Simulation summary

We ran B3PW91 on monoclinic SnHgAg$_2$S$_2$Se$_2$ in Cm (remark: doubtful: it includes the strain energy of another functional's geometry) and found that its total-energy difference E − E(ordered Fmm2) is -0.791 meV/atom.
When La4PTe3 in I4/mmm is calculated with HSE12s, the calculated band gap is 0.00 eV.
When rhombohedral HoNaO$_2$ in R$\bar{3}$m is calculated with PBEsol+SOC, the maximum local spin moment is 3.720 Bohr magnetons and the maximum absolute local orbital moment is 3.142 Bohr magnetons.
When FePd9Zn2 in P4/mmm is calculated with r²SCAN, the density of states within about 0.4 eV of the Fermi energy is 0.770 states/eV per atom, the spin polarisation near the Fermi level is -18.27 % and the maximum local spin moment is 3.445 Bohr magnetons.
We ran LDA on monoclinic ordered Ba$_{0.5}$Sr$_{0.5}$Tl$_2$Se$_2$ in P2/m and found that its hole effective mass (harmonic mean over directions) is 0.330 m0.
We ran GGA-PBEsol on tetragonal Nb$_4$O$_5$ in P4$_2$/nmc (+2.4% (100) biaxial strain, out-of-plane dimension fixed) and found that its density of states within about 0.4 eV of the Fermi energy is 0.355 states/eV per atom, its energy relative to the unstrained structure is 21.73 meV/atom and its avg. in-plane stress (+ = tension) is 12.26 GPa.
We ran PET-OMat-S (machine-learned potential) on hexagonal Ni$_7$Mn in P$\bar{6}$m2 and found that its formation energy per atom is -0.04 eV per atom.
We ran r2SCAN+SOC on W5Ag3 in Cmm2 (remark: doubtful: it includes the strain energy of another functional's geometry) and found that its formation energy per atom is 0.38 eV per atom.